Q: What does HSE06 give for Pb2CdSSe2 (space group I4mm)?
A: The calculated bandgap energy is 0.4 eV.

Task: estimate the r2SCAN+SOC result for a Pb-on-Al substitution in IrCuAl2 (space group Fm-3m) (site fraction 1/16).
Answer: density of states N(E) averaged over approximately EF ± 0.4 eV 0.357 states/eV per atom

Q: What does r2SCAN give for ZrTiGe2O8 (space group Cmm2)?
A: The calculated width of the largest electronic gap close to EF is 2.261 eV and the calculated energy of the lowest unoccupied state relative to the highest occupied state is 2.261 eV.

Q: What does r2SCAN+SOC give for a nanosheet of InAt3 (space group C2/m) (1 monolayer) (remark: doubtful: it includes the strain energy of another functional's geometry)?
A: The ΔEf is -0.4 eV per atom.

Task: estimate the r2SCAN+SOC result for CaAg2Cu9 (space group C2/m).
Answer: density of states N(E) averaged over approximately EF ± 0.4 eV 0.315 states/eV per atom

Task: estimate the MACE-MPA-0 (machine-learned potential) result for a (110)-oriented surface of Zn3S2Se (space group Cmc2_1) (3.8 Å thick film).
Answer: E_surf 0.3 J m-2

Task: estimate the r2SCAN-L result for the (110) surface of IrPtGe4 (space group I41/amd) (8.4 Å film).
Answer: E_vac − EF 4.8 eV

Task: estimate the optPBE-vdW result for a neutral Sc vacancy in ScNi4Ga (space group Cmmm) (36 atoms per supercell).
Answer: density of states N(E) averaged over approximately EF ± 0.4 eV 0.781 states/eV per atom

Task: estimate the HSE06 result for BaSr2S3 (space group P-3m1).
Answer: calculated width of the largest electronic gap close to EF 3.258 eV and calculated energy of the lowest unoccupied state relative to the highest occupied state 3.258 eV

Task: estimate the r2SCAN result for a (11-20)-oriented surface of SrSnS3 (space group R-3) (6.8 Å thick film).
Answer: average nearest-neighbor distance 2.532 Å, slab thickness between the outermost nuclei 6.240 Å and shortest interatomic contact 2.386 Å

Q: What does HISS give for neutral H in an interstitial position in MoNiB2 (space group P2_1/m) (32 atoms per supercell)?
A: The density of states N(E) averaged over approximately EF ± 0.4 eV is 0.183 states/eV per atom.

Q: What does HISS give for a Ru-on-Pb substitution in α-PbO (site fraction 1/16) (remark: doubtful: differences from other cells or methods may come from unequal k-meshes, smearings or other settings)?
A: The maximum site-projected spin moment is 1.416 μ_B.

Task: estimate the r2SCAN result for a (101)-oriented surface of V8Pt (space group I4/mmm) (5.7 Å thick film).
Answer: E_surf 2.9 J m-2

Q: What does r2SCAN+SOC give for a neutral Sc vacancy (3-fold site) in Sc3C2Sb (space group P6_3/mmc) (36 atoms per supercell)?
A: The density of states N(E) averaged over approximately EF ± 0.4 eV is 0.522 states/eV per atom.

Task: estimate the r2SCAN+rVV10 result for a (11-20)-oriented film of TaTiSi2 (thickness ≈ 7 Å, indexed as {110} in the underlying cubic cell, Ge substituted for the outermost Si) (remark: doubtful).
Answer: E_vac − EF 4.8 eV

Q: What does optB88-vdW give for a Zr-on-Ca substitution (12-fold site) in Ca3Zn2Ga9 (space group C2/m) (site fraction 1/6) (remark: doubtful: it includes the strain energy of another functional's geometry)?
A: The substitution energy E_sub is 1.0 eV.